PBEsol predicts that a Ga(Al) center in trigonal Al2Ti4CN (P-3m1) (x_Ga = 12.5%) has a density of states N(E) averaged over approximately EF ± 0.4 eV of 0.422 states/eV per atom. r²SCAN predicts that the monoclinic Ag2CO3(001) surface (P21/m) (14.8 Å thick film) has a computed energy band gap of 1.12 eV. In the lab, bulk Ag2CO3 (monoclinic, P21/m) shows a band gap of 2.5 eV. WC gives orthorhombic ordered Hf0.75Ti0.25O2 (C222) a computed widest band gap in the vicinity of the Fermi level of 2.915 eV and a computed electronic gap between occupied and empty levels of 2.915 eV. MACE-MPA-0 (machine-learned potential) gives the (001) surface of orthorhombic Co2NiCu2 intermetallic (Immm) (12.4 Å thick film) a surface energy per unit area of 2.79 J/m². r2SCAN+SOC predicts that monoclinic VNb4Ta3C5N3 (Cm) (remark: doubtful: it includes the strain energy of another functional's geometry) has a formation energy of -0.66 eV per atom. PBE gives Zn substituting for Cu in Cu (Fm-3m) (1 in 27) a substitution energy of -0.32 eV. PBEsol gives the (010) surface of orthorhombic palladium nickel germanide (PdNiGe2) (Pmc21) (12.0 Å thick film) an electron work function of 4.35 eV. r²SCAN gives S substituting for F in elpasolite Cs2NaYF6 (Fm-3m) (8.33% S) a total spin magnetic moment of the cell of 0.999 μ_B and a maximum site-projected spin moment of 0.525 μ_B.